At the r²SCAN+rVV10 level, InP(110) slab, initially bare, with F surface coverage of 20.4 atoms per square nanometre (in-plane supercell area: 1.47 nm2) (remark: a rebuilt layer, which a real surface needn't reach) shows a Bader charge state (average net charge) of newly added F attached to 1 P of -0.81 e and a d(F-P), mean for added F bonded to 1 P of 1.561 Å.
At the rev-vdW-DF2 level, the loss of one O atom from adsorbed HCOO to the Ru(10-11) surface, leaving HCO* and O* (remark: this method missed its lab check) shows a transition-state energy relative to the adsorbed reactant of 0.76 eV.
At the RPBE//rev-vdW-DF2 level, the surface reaction SiH3F* → SiH2F* + H* on the Ni-terminated δ-Ni2Si(100) surface (axes b < a < c) (remark: it probably has a faster way to split) shows a transition-state energy relative to the adsorbed reactant of 0.20 eV and a transition-state energy relative to the gas-phase reactant of -0.98 eV.
According to rev-vdW-DF2//r²SCAN+rVV10, amorphous HfO2 with 6.7 OH per nm², after replacing 0.8 OH per nm² by F (1.20 nm² cell) (remark: one patch of a glass that a learned potential made) has a shift of the vacuum level from the unmodified surface, relative to the potential deep in the slab of 0.29 eV.
At the r²SCAN+rVV10 level, a short-circuited V(001)/PbTiO3(001)/V(001) capacitor with a tetragonal P4mm film (16 cation planes thick, ending in TiO2 below and PbO above, bcc V strained to fit the film, abrupt single-domain model, polarized toward the top interface, planes counted from the interface that the polarization points away from) (remark: not checked against measurements; the electrode is strained by up to 7.9%) shows a g(EF) for cation layer 13 of 0.030 per eV per cation, a g(EF) for cation layer 14 of 0.014 per eV per cation, a g(EF) for cation layer 15 of 0.63 per eV per cation and a g(EF) for cation layer 16 of 0.16 per eV per cation.
At the HSE06 hybrid DFT level, Ti adatom on free-standing monolayer 2H-WSe2 (remark: the same atoms are lower as another defect; not checked against measurements) shows a binding energy of the free neutral atom to the sheet (positive if bound) of 0.93 eV.
At the a collision-limit estimate on ωB97M(2)//PBE0-D3(BJ) level, the gas-phase reaction CrCl4 → CrCl3 + Cl (remark: not checked against measurements) shows a log10(k∞,max/s⁻¹) at 200 °C of -12.9, a log10(k∞,max/s⁻¹) at 300 °C of -7.7 and a log10(k∞,max/s⁻¹) at 400 °C of -4.0.
According to r²SCAN+rVV10, the reaction N-H* + MgCp2 → N-Mg(C5H5)* + CpH (first ligand exchange) on β-phase Si3N4(0001) with surface group densities of 6.0 nm⁻² (NH2) and 6.0 nm⁻² (NH) (1.50 nm² simulation cell) (remark: not checked against measurements; includes a rearrangement after desorption) has a desorption energy E_des (gaseous product) of -0.23 eV.
According to r²SCAN+rVV10, one Y atom on suspended single-layer 1H-MoS2 with two vertically aligned S vacancies, one per face (saddle-point geometry for through-sheet diffusion) has an E_def(sheet) of 5.30 eV.
At the DD-PBE0 on HSE06 geometries level, Cu in an interstitial position adjacent to N substituting for O in alpha-quartz silica (charge +1, spin 1/2, about C1 symmetry, nucleus: Cu with 1 N at 1.82 Å and 3 O at 1.93 to 2.31 Å, part of the defect and with the most spin) (remark: transition-metal guests' couplings missed their lab check; much of the isotropic part may be the PAW potential's error; the orbital term is left out, and may be large) shows a Fermi contact contribution to the ⁶³Cu hyperfine coupling of 623 MHz.
At the r2SCAN meta-GGA level, one B atom captured by the Al monovacancy in titanium trialuminide (I4/mmm, tetragonal) (minimum-energy Al position, B coordination: 4 Ti + 8 Al) shows a B vibrational energy ħω (lowest of three modes, frozen host lattice) of 13 meV, an intermediate ħω of the three localized B modes in a rigid host lattice of 39 meV and a highest of the three localised-mode energies of boron (frozen host) of 39 meV.
According to DFT-LDA, antipolar orthorhombic (Pbca) Hf0.5Zr0.5O2 with Sc on 6.25% of the cation sites and compensating vacancies on 1.56% of the O sites (clamped to the polar phase's (001) plane at +1% biaxial strain, in its own lowest orientation, one quasi-random Hf15Zr15Sc2O63 cell) (remark: not checked against measurements) has a shortest pseudocubic lattice parameter of 4.936 Å, an intermediate pseudocubic lattice constant of 5.046 Å and a long-axis lattice parameter of the pseudocubic cell of 5.239 Å.
According to r²SCAN + defect scattering theory, Ti on Ta's site in Ta (Im-3m) (remark: spin-orbit coupling would change it) has a Δρ0/c in the dilute limit of 0.638 μΩ cm per at.%.
At the RPBE level, a regular Al-O bond near the interface of Al2O3 on Al0.25Ga0.75N(0001) (1.6 Å into the amorphous Al2O3 from interface 1, the Ga face, (0001), of Al0.25Ga0.75N against Al2O3, total charge 0, reaction: Al-O + H2 → Al-H + H-O) (remark: one path at one site in one model; not checked against measurements) shows an energy change from the isolated neutral site and gaseous H2 to the initial state of 2.17 eV and an ETS relative to neutral site + H2(g) of 2.66 eV.
At the a collision-limit estimate on PBE0-D3(BJ) level, the gas-phase reaction Sb(OH) → Sb + OH (remark: not checked against measurements) shows a log10(k∞,max/s⁻¹) at 200 °C of -17.3, a log10(k∞,max/s⁻¹) at 300 °C of -11.6 and a log10(k∞,max/s⁻¹) at 400 °C of -7.6.
According to r²SCAN+rVV10, the 8-formula-unit CaTiO3 perovskite supercell with 6 Sn substituted for Ti (single SQS, zero stress, space group P21) (remark: not checked against measurements) has a greatest distance of any O atom from its ideal site of 0.66 Å.
According to PBEsol (partly with r²SCAN force constants) + T-matrix and Boltzmann transport, Pb substituting for C in 4H-silicon carbide (P63mc, hexagonal) (4H phase, 1×10²⁰ cm⁻³ neutral defects on C h sites) (remark: the same calculation in r2SCAN missed its lab check; from a small supercell, whose images affect the defect strongly) has a mean phonon scattering rate at 2 THz due solely to defect-induced IFC changes of 0.16 ns⁻¹, a mean phonon scattering rate at 3 THz due solely to defect-induced IFC changes of 0.87 ns⁻¹, a mean phonon scattering rate at 4 THz due solely to defect-induced IFC changes of 3.2 ns⁻¹, a mean phonon scattering rate at 6 THz due solely to defect-induced IFC changes of 45 ns⁻¹, a mean phonon scattering rate at 8 THz due solely to defect-induced IFC changes of 170 ns⁻¹ and a mean phonon scattering rate at 12 THz due solely to defect-induced IFC changes of 100 ns⁻¹.
According to RPBE//r²SCAN+rVV10, the etch step (*Si)2(*SiBr)SiBr + HBr(g) → (*Si)(*SiBr)SiBr2 + *SiH (HBr breaking the Si-Si back bond) on Si(100)-(2×1), with one Br on each dimer atom (1.18 nm² cell) (remark: not checked against measurements; other bonds change too; the product probably lies well above its usual form) has a reaction energy from the separated reactants to the product of 1.97 eV.
At the r2SCAN meta-GGA level, molybdenum (Im-3m, cubic) (biaxial tension, εxx = εyy, σzz = 0, z ⊥ (110)) shows a volumetric strain under a biaxial strain of 10% of 9.2 %, a volumetric strain under a biaxial strain of 11% of 9.3 % and a volumetric strain under a biaxial strain of 12% of 9.4 %.
At the r2SCAN meta-GGA level, a vacant O site adjacent to Zn substituting for Al in sapphire (alumina) (defect charge of +1) shows a Bader effective charge of an individual O atom at a distance of 4.5 Å from the defect center of -1.68 e.
At the RPBE on r²SCAN geometries level, Cu migration by the vacancy mechanism in NbN (P-6m2) (on N's site, paired with a vacancy of N, rich limits set by the pure elements or spontaneous vacancies, ignoring other compounds) (remark: the same calculation in r2SCAN missed its lab check; diffusion in real samples may be far faster) shows a Q with thermal equilibrium vacancies (Nb-rich limit) of 3.66 eV and a Q with thermal equilibrium vacancies (N-rich limit) of 5.57 eV.
At the r2SCAN meta-GGA level, InP (F-43m) with Si replacing 3.7% of the In atoms (7.3×10²⁰ cm⁻³) (neutral dopants in a periodic supercell, lattice constants fixed at the undoped r2SCAN+rVV10 values, without SOC) (remark: not checked against measurements) shows a ΔE of the lowest split CBM level (doped minus undoped) of -0.201 eV, a Bloch spectral weight of the lowest-lying level of the split CB edge of 81 %, an E(2nd-lowest split CBM level, doped) − E_CBM(undoped) of 0.475 eV and a spectral weight of the second-lowest sublevel of the split CBM of 17 %.
According to TASK, β-MgPd3 (Pm-3m, cubic) (remark: not checked against measurements) has a Fermi surface area (both spin channels included) of 33.8 Å⁻², a Fermi velocity averaged over the Fermi surface of 6.90 ×10⁵ m/s and a Fermi-level DOS per atom of 0.769 states/(eV atom).
At the ωB97M-V/SMD//B3LYP-D4 with 12 explicit outer waters level, the aqueous [FeF(OH)(H2O)4] complex (spin quintet, in an octahedral ligand field) shows a combined IAO charge of all outer-sphere H2O molecules of -0.08 e.